At the HISS level, a neutral Ti vacancy in ZnPd4Ti2Mg in No. 166 (calculated in a cell of 32 atoms) shows a DOS within ~0.4 eV of E_F of 0.574 states/eV per atom.
At the r2SCAN level, Zn4Y2Mg in No. 12 shows a DOS within ~0.4 eV of E_F of 0.523 states/eV per atom, an arithmetic mean of the Voigt and Reuss shear moduli of 39.48 GPa, a Young's modulus (Voigt–Reuss–Hill average) of 99.36 GPa, a Poisson's ratio from the Hill-averaged bulk and shear moduli of 0.258, a longitudinal wave velocity of the polycrystalline aggregate of 4.683 km/s and a v_t (polycrystal) of 2.673 km/s.
At the r2SCAN level, Rh6Ti9Ta in No. 123 (middle dopant–dopant configuration) shows a DOS within ~0.4 eV of E_F of 0.831 states/eV per atom and a pair interaction energy (negative = attractive) of 0.043 eV.
At the PBEsol level, VLiRb2Cl6 in No. 166 shows a DOS within ~0.4 eV of E_F of 0.402 states/eV per atom, a spin polarization near the Fermi level of 100 % and a highest spin moment of any atom of 1.804 μB.
According to HSE06, cubic Laves phase Cr2Ti has a DOS within ~0.4 eV of E_F of 0.389 states/eV per atom.
According to AM05, neutral N in an interstitial position in Ga2Sc6O in No. 225 (calculated in a cell of 36 atoms) has a DOS within ~0.4 eV of E_F of 0.877 states/eV per atom.
At the rVV10 level, P substituting for Se (site 3 of 3) in TiSe3 in P21/m (1 in 24) shows a DOS within ~0.4 eV of E_F of 0.264 states/eV per atom.
At the PBEsol level, Pt3Fe5 in No. 65 shows a DOS within ~0.4 eV of E_F of 1.020 states/eV per atom, a spin polarization near the Fermi level of -30.35 % and a highest spin moment of any atom of 2.775 μB.
At the r2SCAN level, Ti4Mo3Al9 in P4/mmm shows a DOS within ~0.4 eV of E_F of 0.597 states/eV per atom.
According to rev-vdW-DF2, MoTiW2Te8 in No. 156 has a DOS within ~0.4 eV of E_F of 0.248 states/eV per atom.
At the LDA level, ordered Sn0.25Ge0.625Si0.125 in No. 1 shows a DOS within ~0.4 eV of E_F of 0.071 states/eV per atom.
At the PBEsol level, substitutional Nb on the Hf site (site 2 of 4) in Hf4N3 in No. 160 (1 of 16 replaced) shows a DOS within ~0.4 eV of E_F of 0.430 states/eV per atom.
According to HSE12, a neutral Zn vacancy in ZnFe4Ta in No. 216 (calculated in a cell of 24 atoms) has a DOS within ~0.4 eV of E_F of 0.428 states/eV per atom, a spin polarization near the Fermi level of -38.30 %, a total spin moment per cell of 36.39 μB and a highest spin moment of any atom of 2.929 μB.
According to vdW-DF-cx, substitutional Zn on the Fe site in FeTa4P in No. 124 (1 of 4 replaced) has a DOS within ~0.4 eV of E_F of 0.809 states/eV per atom.
At the HSE03 level, substitutional Se on the Sb site (next to 3 Al, 1 In and 2 Sb) in AlIn2Sb3 in No. 1 (1 of 18 replaced) shows a DOS within ~0.4 eV of E_F of 0.341 states/eV per atom.
According to r²SCAN+SOC, Pt2Nb in No. 69 has a DOS within ~0.4 eV of E_F of 0.438 states/eV per atom.
According to r2SCAN, substitutional Pb on the Ca site (4-fold site) in Sn3Ca5H in No. 69 (1 of 20 replaced) has a DOS within ~0.4 eV of E_F of 0.371 states/eV per atom.
At the rVV10 level, substitutional Sb on the Nb site in 2H-niobium disulfide (1 of 8 replaced) shows a DOS within ~0.4 eV of E_F of 0.605 states/eV per atom.
At the r²SCAN-L level, substitutional Mn on the Pd site in B2 AlPd (1 of 16 replaced) shows a DOS within ~0.4 eV of E_F of 0.363 states/eV per atom.
According to HSEsol, AgPdSc in No. 107 has a DOS within ~0.4 eV of E_F of 0.442 states/eV per atom.
At the HSE06 level, Au substituting for Cu in ZrCo4Cu in F-43m (1 in 4) shows a DOS within ~0.4 eV of E_F of 0.406 states/eV per atom, a spin polarization near the Fermi level of -12.44 %, a total spin moment per cell of 26.31 μB and a highest spin moment of any atom of 1.998 μB.
At the GFN1-xTB (tight binding) level, substitutional N on the C site in Ge6Si3C in No. 119 (1 of 5 replaced) shows a DOS within ~0.4 eV of E_F of 0.153 states/eV per atom.
According to PBEsol, Bi4Y4LaSb in No. 71 has a DOS within ~0.4 eV of E_F of 0.189 states/eV per atom and a ΔH_mix relative to La5Bi4Sb (Immm) and Y5Bi4Sb (Immm) of 9.051 meV/atom.
At the PBEsol level, substitutional Au on the Pt site (site 1 of 3) in Pt5RhV2 in No. 55 (1 of 20 replaced) shows a DOS within ~0.4 eV of E_F of 1.030 states/eV per atom, a spin polarization near the Fermi level of 57.69 %, a total spin moment per cell of 7.856 μB and a highest spin moment of any atom of 1.247 μB.